* low-density a-InGaZnO4 (ρ = 5.24 g/cm³), Ga atom (neighbours O at 1.85, 1.88, 2.02 and 2.09 Å; H at 1.68 Å; nearest metal Zn at 3.13 Å; 1.68 Å from the defect) at an O vacancy holding one H (charge -1; as H on metal; the missing O was bonded to 1 In, 1 Ga and 1 Zn; nearest metals Zn at 1.5 Å, Ga at 1.9 Å, In at 2.2 Å, Zn at 2.7 Å and In at 3.1 Å): r2SCAN ΔSCF (remark: not checked against measurements; a learned potential made the glass; metals trap two of the electrons, and in HSE06 such forms are almost never as stable as charge +1; without the cell's charged background, about 0.2 eV higher per unit of positive charge) gallium 2p core-level binding energy minus its mean value in the film without defects -0.11 eV
* β-Ga2O3, native oxygen interstitial (O(i)), charge -2, atom: Ga with 5 O at 1.84 to 2.05 Å, 2.1 Å from the defect: r2SCAN ΔSCF (remark: such values missed their lab check, which had only other elements) Ga 2p binding energy shift with respect to the corresponding site in the pristine bulk -1.04 eV, Ga 2p XPS chemical shift vs. the mean of all gallium sites in the defect-free crystal -1.00 eV, initial-state component of the gallium 2p XPS chemical shift, referenced to the same crystallographic site in the defect-free host -1.04 eV, core-hole screening component of the gallium 2p XPS chemical shift vs. the same crystallographic site in the defect-free crystal 0.00 eV
* In-Ga-O in the amorphous phase (In:Ga at. ratio 3:1), metal with a share of the trapped electrons at an O vacancy (charge 0): HSE06 ΔSCF on r2SCAN geometries (remark: not checked against measurements; a learned potential made the glass; some sites may ionize in a larger cell) average Ga 2p binding energy shift for 9 sites occupied by Ga, with respect to the Ga average in the defect-free film -0.48 eV, Ga 2p binding energy minus its mean value in the defect-free film (minimum over 9 Ga sites) -0.95 eV, maximum ΔE_B(Ga 2p) over 9 Ga-occupied sites, referenced to the mean for Ga in the defect-free film -0.15 eV, 1σ spread of the Ga 2p core-level binding-energy shift over 9 sites where that atom is Ga 0.24 eV
* amorphous InGaZnO_x (In/Ga/Zn molar ratio 1/3/2), Ga atom (with a share of the trapped electrons; neighbours O at 1.85, 1.85 and 1.86 Å; nearest metal In at 2.67 Å; 1.6 Å from the defect) at an O vacancy (charge 0; the missing O was bonded to 2 In, 1 Ga and 1 Zn; nearest metals In at 1.4 Å, Ga at 1.6 Å, In at 2.5 Å, Zn at 2.6 Å and Ga at 3.7 Å): LAK ΔSCF on r2SCAN geometries (remark: not checked against measurements; a learned potential made the glass) gallium 2p core-level binding energy minus its mean value in the film without defects -0.56 eV
* amorphous InGaZnO_x (In/Ga/Zn molar ratio 2/1/1), Ga atom (neighbours O at 1.82, 1.83 and 1.90 Å; H at 1.59 Å; nearest metal Ga at 3.07 Å; 1.59 Å from the defect) at an O vacancy holding one H (charge -1; as H on metal; the missing O was bonded to 2 In and 1 Ga; nearest metals In at 1.9 Å, Ga at 2.1 Å, In at 2.3 Å, Zn at 2.7 Å and Zn at 3.2 Å): r2SCAN ΔSCF (remark: not checked against measurements; a learned potential made the glass; it may ionize in a larger cell; metals trap two of the electrons, and in HSE06 such forms are almost never as stable as charge +1; without the cell's charged background, about 0.2 eV higher per unit of positive charge) gallium 2p core-level binding energy minus its mean value in the film without defects -0.30 eV
* In-Ga-O in the amorphous phase (In:Ga at. ratio 1:5), Ga atom (neighbours O at 1.86, 1.89, 1.98 and 2.03 Å; H at 1.69 Å; nearest metal Ga at 2.96 Å; 1.69 Å from the defect) at an O vacancy holding one H (charge +1; as H on metal; the missing O was bonded to 1 In and 3 Ga; nearest metals Ga at 2.0 Å, In at 2.3 Å, Ga at 2.4 Å, Ga at 2.9 Å and In at 3.6 Å): HSE06 ΔSCF on r2SCAN geometries (remark: not checked against measurements; a learned potential made the glass; without the cell's charged background, about 0.2 eV higher per unit of positive charge) gallium 2p core-level binding energy minus its mean value in the film without defects -0.09 eV
* Ga-Zn-O in the amorphous phase (Ga:Zn at. ratio 1:2), Ga atom (neighbours O at 1.84, 1.87 and 1.93 Å; H at 1.55 Å; nearest metal Zn at 3.15 Å; 1.55 Å from the defect) at an O vacancy holding one H (charge -1; as H on metal; the missing O was bonded to 2 Ga and 2 Zn; nearest metals Ga at 1.8 Å, Zn at 2.6 Å, Zn at 2.8 Å, Zn at 3.3 Å and Zn at 3.4 Å): LAK ΔSCF on r2SCAN geometries (remark: not checked against measurements; a learned potential made the glass; metals trap two of the electrons, and in HSE06 such forms are almost never as stable as charge +1; includes a lasting rearrangement of the glass; without the cell's charged background, about 0.2 eV higher per unit of positive charge) gallium 2p core-level binding energy minus its mean value in the film without defects 0.09 eV
* In-Ga-O in the amorphous phase (In:Ga at. ratio 1:1), Ga atom (neighbours O at 1.84, 1.88, 1.91 and 1.93 Å; nearest metal Ga at 2.95 Å; 2.35 Å from the defect) at an O vacancy (charge +2; the missing O was bonded to 1 In and 2 Ga; nearest metals Ga at 2.3 Å, Ga at 2.3 Å, Ga at 2.6 Å, Ga at 2.8 Å and In at 3.1 Å): HSE06 ΔSCF on r2SCAN geometries (remark: not checked against measurements; a learned potential made the glass; without the cell's charged background, about 0.2 eV higher per unit of positive charge) gallium 2p core-level binding energy minus its mean value in the film without defects 0.61 eV
* amorphous InGaZnO_x (In/Ga/Zn molar ratio 3/1/2), Ga atom (neighbours O at 1.84, 1.85 and 1.87 Å; H at 1.59 Å; nearest metal Ga at 3.08 Å; 1.59 Å from the defect) at an O vacancy holding two H (charge 0; as two H on metals; the missing O was bonded to 2 In and 1 Ga; nearest metals Ga at 1.8 Å, In at 2.1 Å, In at 2.4 Å, Ga at 3.4 Å and Zn at 3.5 Å): r2SCAN ΔSCF (remark: not checked against measurements; a learned potential made the glass) gallium 2p core-level binding energy minus its mean value in the film without defects 0.39 eV
* zinc-blende GaAs in F-43m, Ge on As's site, charge -1, atom: Ga with 1 Ge at 2.40 Å and 3 As at 2.47 Å, 2.4 Å from the defect: PBEsol ΔSCF on r2SCAN geometries (remark: such values missed their lab check, which had only other elements; one k-point can split like atoms by about 0.3 eV) Ga 2p core-level shift (CLS) referenced to the ideal bulk crystal -0.55 eV
* amorphous InGaZnO_x (In/Ga/Zn molar ratio 1/4/1), Ga atom (neighbours O at 1.83, 1.85 and 1.86 Å; H at 1.70 Å; nearest metal Ga at 2.99 Å; 1.7 Å from the defect) at an O vacancy holding one H (charge +1; as H on metal; the missing O was bonded to 1 In and 2 Ga; nearest metals Ga at 1.7 Å, Ga at 1.9 Å, In at 2.2 Å, Ga at 3.4 Å and In at 3.4 Å): LAK ΔSCF on r2SCAN geometries (remark: not checked against measurements; a learned potential made the glass; without the cell's charged background, about 0.2 eV higher per unit of positive charge) gallium 2p core-level binding energy minus its mean value in the film without defects 0.67 eV
* amorphous InGaZnO_x (In/Ga/Zn molar ratio 2/3/1), Ga atom (with a share of the trapped electrons; neighbours O at 1.84, 1.87 and 2.29 Å; nearest metal Ga at 2.48 Å; 1.45 Å from the defect) at an O vacancy (charge 0; the missing O was bonded to 1 In and 2 Ga; nearest metals Ga at 1.4 Å, Ga at 1.7 Å, In at 2.3 Å, Ga at 3.5 Å and Zn at 3.6 Å): HSE06 ΔSCF on r2SCAN geometries (remark: not checked against measurements; a learned potential made the glass) gallium 2p core-level binding energy minus its mean value in the film without defects -0.03 eV